## interstitial H near the interface of pseudomorphic In0.5Ga0.5P on GaAs(001), 0.4 Å into the GaAs from interface 1, bonded to 1 P at charge +1, bonded to 1 Ga at charge -1, Fermi level at the VBM of GaAs, against H2 molecules
HSE results
remark: one site in one model; its depth differs with its charge; not checked against measurements
formation energy for a defect charge of -1: 2.30 eV

## Rh(acac) adsorbed on Rh(100), acac: acetylacetonate
optB88-vdW//rev-vdW-DF2 results
remark: the same calculation in rev-vdW-DF2 missed its lab check
formation energy taking Rh(s), CH4(g), H2O(g) and H2(g) as the reference states: 4.30 eV

## Pt(111) with adsorbed SiF2CH3
optB88-vdW//rev-vdW-DF2 results
remark: the same calculation in rev-vdW-DF2 missed its lab check
formation energy relative to CH4(g), SiH4(g), HF(g) and H2(g): -3.99 eV

## Co(0001) with adsorbed Co(CO)2(NO)
RPBE//rev-vdW-DF2 results
remark: the same calculation in rev-vdW-DF2 missed its lab check; a ligand is bound by another atom than usual; some starts fell apart, so it may be short-lived
E_form (ref. Co(s), CH4(g), H2O(g), NH3(g), H2(g)): 6.50 eV